Computed values

At the transition-state theory on optB88-vdW//r²SCAN+rVV10 level, the reaction Ru(tmm)(CO)3 → Ru(tmm)(CO)2* + CO* (Ru(tmm)(CO)3 = tricarbonyl(trimethylenemethane)ruthenium) at a full inhibitor layer of isopropanol (bound by iPrOH → C3H7O* + ½ H2; 3.4 per nm²), less one molecule per cell, on clean Cu(111) (1.48 nm² cell, gas at 10 Pa) (remark: not checked against measurements; from a constrained structure, not a true saddle; the inhibitors move aside, over an unknown barrier; the top may be a constrained point on the way into the layer; with estimated vibrations) shows a k_B T² d ln k/dT for the reaction from the adsorbed state at 250 °C of 0.25 eV, a log10 of the rate constant from the adsorbed state in s⁻¹ at 250 °C of 10.2, a log10 of the rate constant of the reverse reaction in s⁻¹ at 250 °C of 4.7 and a log10(r_fwd / s⁻¹) per site at 250 °C, reverse reaction neglected of -4.0.

At the transition-state theory on r²SCAN+rVV10 level, the reaction [C6H5N]H* + Ru(EtCp)2 → [C6H5N]Ru(EtCp)* + EtCpH (Ru(EtCp)2 = bis(ethylcyclopentadienyl)ruthenium) at a full inhibitor layer of aniline (bound by aniline → C6H6N* + H*; 1.4 per nm²) on dried a-SiO2 with strained, exposed Si sites and 1.4 free OH/nm² (1.45 nm² cell, gas at 10 Pa) (remark: not checked against measurements; one patch of a glass that a learned potential made; the slab has a lower form; with estimated vibrations) shows a k_B T² d ln k/dT for the reaction from the adsorbed state at 250 °C of 2.86 eV, a log10 of the prefactor of the reaction from the adsorbed state in s⁻¹ at 250 °C of 11.1, a log10 of the rate constant from the adsorbed state in s⁻¹ at 250 °C of -16.5, a log10 of the rate constant of the reverse reaction in s⁻¹ at 250 °C of 3.5, an Arrhenius activation energy for desorption of the gaseous product at 250 °C of 0.88 eV and a lg(A/s⁻¹), desorption of the gaseous product, T = 250 °C of 20.5.

At the transition-state theory on optB88-vdW//r²SCAN+rVV10 level, the reaction [C11H19O2]* + Mo(CO)6 → [C11H19O2]Mo(CO)5* + CO at a full inhibitor layer of 2,2,6,6-tetramethyl-3,5-heptanedione (enol) (bound by Hthd → C11H19O2* + ½ H2; 1.7 per nm²), less one molecule per cell, on bare TiN(100) (1.78 nm² cell, gas at 10 Pa) (remark: not checked against measurements; a lower path may exist; from a constrained structure, not a true saddle; its electronic state is in doubt; with estimated vibrations) shows a k_B T² d ln k/dT for the reaction from the adsorbed state at 250 °C of 3.93 eV, a log10 of the rate constant from the adsorbed state in s⁻¹ at 250 °C of -24.8 and a decadic logarithm of the reaction probability per incident molecule at 250 °C of -29.7.

According to transition-state theory on optB88-vdW//r²SCAN+rVV10, the reaction Hf(NMe2)4 → C8H23HfN4* + H* (by C-H scission; Hf(NMe2)4 = tetrakis(dimethylamido)hafnium) at a full inhibitor layer of diethyl disulfide (bound by Et2S2 → 2 C2H5S*; 2.5 per nm²) on clean Ru(0001) (1.57 nm² cell, gas at 10 Pa) (remark: not checked against measurements; the inhibitors move aside, over an unknown barrier; with estimated vibrations) has a k_B T² d ln k/dT for the reaction from the adsorbed state at 250 °C of 1.03 eV, a log10 of the rate constant from the adsorbed state in s⁻¹ at 250 °C of -1.3, a log10 of the rate constant of the reverse reaction in s⁻¹ at 250 °C of 11.0 and a decadic logarithm of the reaction probability per incident molecule at 250 °C of -13.0.